First-principles data

According to DFT-PBEsol, MnFe2Ni9 (Cmmm) (-0.5% biaxial strain in the (001) plane) has a lattice constant a of 4.920 Å, a lattice constant b of 14.76 Å, a lattice constant c of 3.517 Å, a density of 9.037 g/cm³, a mean distance to the nearest neighbour of 2.445 Å and a shortest distance from Ni to its first shell of neighbours of 2.438 Å.

According to PET-OMat-S (machine-learned potential), Rb2TeF6 (Fm-3m) (remark: without LO-TO splitting) has a highest zone-center phonon of 496 cm-1.

At the DFT (LDA) level, TaW2MoTe8 (Pmm2) shows a density of states within about 0.4 eV of the Fermi level of 0.409 states/eV per atom.

At the DFT-PBE level, MoRu3 (Pm-3m) shows a bulk modulus of 300 GPa.

According to DFT-HSE06, In2GaSb3 (Imm2) (+1.2% uniaxial strain parallel to [100]) has a calculated smallest direct gap of 0.398 eV.

At the DFT-PBE level, Sc2Zn2CP2 (P-6m2) (-3.6% (0001) biaxial strain, out-of-plane dimension fixed) shows a density of states at the Fermi level of 0.188 states/eV per atom, an energy relative to the unstrained cell of 36.30 meV/atom and a mean in-plane stress, positive in tension of -10.16 GPa.

According to DFT-PBEsol, Ga2Al4NAs5 (P3m1) has a lattice constant a of 3.893 Å, a lattice constant c of 19.07 Å, a density of 4.220 g/cm³ and a mean distance to the nearest neighbour of 2.316 Å.

According to DFT-r2SCAN, MgHg4S5 (I-4) (+1.5% uniaxial strain parallel to [110]) has a calculated smallest direct gap of 0.545 eV.

At the DFT-r2SCAN level, a sheet of Ge2MoCrSe6 (remark: not the ground state) shows a magnetic moment of 0.6 μB/atom.

At the DFT-PBEsol level, InGaAlSb3 (P3m1) (remark: doubtful) shows a shear modulus (Hill average) of 23.10 GPa, a Young's modulus (Hill average) of 59.81 GPa, an elastic constant C11 of 80.24 GPa, an elastic constant C12 of 38.00 GPa, an elastic constant C13 of 26.35 GPa and an elastic constant C33 of 95.43 GPa.

According to DFT-PBE, Sc5AlIn2N8 (P2) has a hole mass (harmonic mean over directions) of 0.510 m_e.

At the DFT-r2SCAN level, K2GeBr6 (Fm-3m) shows an energy relative to the P4/mnc structure of 4.02 meV/atom.

According to DFT-PBEsol, Si7C4Ge3 (Imm2) (-1.2% biaxial strain in the (001) plane) has a longest distance from C to its first shell of neighbours of 1.940 Å and a strain normal to the (001) plane of 1.038 %.

According to DFT-HSE06, Pb2TiTaO6 (P4/mmm) (remark: doubtful) has a largest spin moment on one atom of 0.000 μB.

According to HSE06@PBE, LaBN2 (P-1) (biaxially strained by +3% in the (010) plane) has a calculated band gap of 3.3 eV.

According to DFT (LDA), Janus SnSSe (P3m1) has an elastic constant C13 of 25.86 GPa, an elastic constant C33 of 39.85 GPa, an elastic constant C44 of 14.80 GPa and a Poisson's ratio (Hill average) of 0.269.

At the SevenNet-l3i5 (machine-learned potential) level, HfTaTi2O8 (P-4m2) shows a lowest optical phonon at the zone centre (negative if imaginary) of -128.5 cm⁻¹.

According to DFT-r2SCAN, Li2TaNbO6 (C2) (remark: doubtful) has a hole mass (harmonic mean over directions) of 1.466 m_e.

At the DFT-PBEsol level, AgInSSe (R3m) shows a volume of 20 Å³/atom.

According to PET-OMat-S (machine-learned potential), a sheet of MoSeTe has a formation energy of -0.3 eV/atom.

At the r2SCAN+D3(BJ) level, W2MoReS8 (P3m1) shows a formation energy of -0.9 eV/atom.

According to DFT-PBE, GaAlN2 (P3m1) (biaxially strained by -0.5% in the (0001) plane) has a strain normal to the (0001) plane of 0.240 %.

At the DFT-PBEsol level, GeBiTe2 (C2/m) shows a volume of 29 Å³/atom.

At the PET-OMat-S (machine-learned potential) level, CoNi2Si6 (Cmcm) shows a volume of 13 Å³/atom.

According to PBE+D3(BJ), W2Mo2S7Se (P3m1) has a formation energy of -0.9 eV/atom.

According to DFT (LDA), a sheet of GaS has a calculated band gap of 2.2 eV.

According to DFT (LDA), Fe4C (Pm-3m) has a formation energy of 0.1 eV/atom.

At the DFT-PBE level, SnSi2O6 (C2) shows an electron effective mass of 0.59 m_e.

At the PET-OMat-S (machine-learned potential) level, a sheet of WSSe (εyy = +3%, other strain components zero, y in-plane and ⊥ shortest lattice vector) shows a lowest optical phonon at the zone centre (negative if imaginary) of 105.3 cm⁻¹.

According to GFN1-xTB (tight binding), SiC3 (R3m) has a volume of 8 Å³/atom.

At the DFT-PBE level, ZrTi3O8 (Cm) (biaxially strained by +2.4% in the (100) plane) shows a calculated band gap of 2.7 eV.

According to RPBE, PbHfO2S (Pmm2) has a calculated smallest direct gap of 1.612 eV.